Calculated properties

| Formula | Symmetry | System | lab value | Method | Remark | Result |
|---|---|---|---|---|---|---|
| hexagonal Laves phase HfAl$_2$ | - | - | - | PET-OMat-S (machine-learned potential) | - | formation energy -0.44 eV per atom |
| Ca$_3$PI$_3$ | Pm$\bar{3}$m, cubic | neutral P monovacancy (V$_{\mathrm{P}}$), 28-atom cell | - | PBE | - | mean outward shift of the defect site's first shell of neighbours 0.292 Å; largest shift of a host atom 0.292 Å |
| Cu | Fm-3m | (111) surface, 16.8 Å film | Cu (Fm-3m): mean surface energy 1.725 J/m² | revPBE | doubtful: it includes the strain energy of another functional's geometry | surface energy 1.14 J/m² |
| CuPt-ordered InAs$_{0.5}$Sb$_{0.5}$ | R3m, rhombohedral | substitutional Sn on the Sb site (Sn$_{\mathrm{Sb}}$), 1 in 7 | - | PBEsol | - | substitution energy 0.71 eV |
| Ni$_2$Al$_5$ (11$\bar{2}$0) | R$\bar{3}$m, rhombohedral | 4.2 Å film | - | revPBE | doubtful: it includes the strain energy of another functional's geometry | surface energy 1.38 J/m² |
| ordered ZnS$_{0.5}$Se$_{0.5}$ | R3m, rhombohedral | neutral Zn monovacancy (V$_{\mathrm{Zn}}$) (next to 4 S), 32-atom cell | - | PBE0 | doubtful: the moment doesn't fit the electron count, so bands are partly filled on this k-mesh | calculated widest gap near the Fermi level 2.479 eV; calculated gap between filled and empty levels 0.000 eV; net spin moment of the cell 0.750 μB; largest spin moment on one atom 0.234 μB |
| WMo3SeSTe6 | Pm | - | - | LDA | - | hole mass (harmonic mean over directions) 1.592 m_e |
| SrHBr | P4/nmm, tetragonal | - | - | GLLB-SC | - | mean electron effective mass 0.55 electron masses |